DFT results

1. Y3ScO6 (space group P3m1), on the lattice of La3ScO6: GGA-PBEsol mean nearest-neighbour distance 2.282 Å, avg. 1NN shell distance (Y site) 2.397 Å
2. Cd2Cu2N (space group P4/mmm): GGA-PBE near-Fermi-level density of states (DOS, window half-width ≈ 0.2 eV) 0.372 states/eV per atom
3. BAs (space group P6_3/mmc), +1% biaxial strain in the (0001) plane: GFN1-xTB (tight binding) lowest optical-branch frequency at the BZ center (negative for an imaginary mode) -187.9 cm⁻¹
4. Li2CuF3 (space group Immm), at 4.5 GPa: GGA-PBEsol lattice constant a 2.838 Å, unit cell dimension b 4.046 Å, lattice constant c 9.264 Å, D_calc 4.197 g cm⁻³, mean nearest-neighbour distance 1.940 Å, mean distance d_avg of the 8 nearest atoms from the Cu site 2.356 Å